According to MACE-MPA-0 (machine-learned potential), CoLa [Cmcm] has an energy of formation of -0.08 eV per atom.
At the LDA level, Ti2ZrMoO8 [P422] (remark: doubtful: it includes the strain energy of another functional's geometry) shows an energy of formation of -3.09 eV per atom.
According to HSE06, CoPt2PdGe2 [P-6m2] (remark: doubtful: it includes the strain energy of another functional's geometry) has an energy of formation of -0.19 eV per atom.
According to HSE06, GaPt2PdSc4 [R-3m] has an energy of formation of -1.14 eV per atom.
At the RPA@r2SCAN level, RbBeP [P63/mmc] shows an energy of formation of -0.54 eV per atom.
At the r2SCAN level, Ni2Y2O7 [Fd-3m] shows an energy of formation of -2.29 eV per atom.
According to HSE06, TiZr2TaN2 [Amm2] (remark: doubtful: it includes the strain energy of another functional's geometry) has an energy of formation of -1.27 eV per atom.
At the HSE06 level, SbSeO [I4/mmm] (remark: doubtful: it includes the strain energy of another functional's geometry) shows an energy of formation of -0.61 eV per atom.
At the LDA level, Pb2CdBeSe4 [P3m1] (remark: doubtful: it includes the strain energy of another functional's geometry) shows an energy of formation of -0.34 eV per atom.
At the SCAN level, ZnHg2Pb3Te6 [Cm] (remark: doubtful: it includes the strain energy of another functional's geometry) shows an energy of formation of -0.23 eV per atom.
At the r2SCAN level, Ti4S2Te3Se3 [Pm] (remark: doubtful: it includes the strain energy of another functional's geometry) shows an energy of formation of -1.06 eV per atom.
According to r2SCAN, BaAg2Pd [Cmcm] has an energy of formation of -0.32 eV per atom.